formula, symmetry, case, functional, result
YPTe, Pnma, -, DFT-r2SCAN, ΔHf -1.30 eV per atom
BiGaO₃, P4mm, -, DFT-r2SCAN, total magnetic moment per atom 0.00 Bohr magnetons per atom
Y₂Ir₂In, Immm, -, DFT-r2SCAN, "width of the hyperbolic energy window 0.00 eV; C* (CIE L*C*h) 7; L* value 72; a* (+ red, − green) 6; b* value -3; minimum plasma energy over polarizations 2.99 eV"
NiPdBe₂, Fm-3m, -, DFT-r2SCAN, total magnetic moment per atom 0.00 Bohr magnetons per atom
KLaGeSe₄, P2₁, -, r2SCAN+rVV10, calculated smallest valence-to-conduction band separation at the same k-point 2.06 eV
PtAu2Al6, P-3m1, -, DFT-r2SCAN, "principal plasma energy ratio ħω_p,mid/ħω_p,max 1"
Heusler YPd₂Sb, -, compare: elements, RPBE, V_RPBE 20.38 Å³/atom; RPBE enthalpy of formation ΔHf at 0 K -0.836 eV per atom
LaCuH₃, Pm-3m, -, DFT-r2SCAN, ΔHf -0.32 eV per atom
α-Na3PO4, P-421c, -, DFT-r2SCAN, ε_inf 2.26; wavenumber of the softest optical phonon -97 cm^-1; maximum zone-center phonon frequency with LO-TO splitting 1100 cm^-1
NaBBr₄, I-42m, -, DFT-r2SCAN, ε_inf 3.05
HfTiMoB₂, Amm2, -, linear response in PBEsol, electron-phonon coupling constant 0.45
CaAgBi, P-62m, -, DFT-r2SCAN, ΔHf -0.65 eV per atom